When KGdBeF6 in No. 11 is calculated with HSE06, the calculated band gap is 9.6 eV.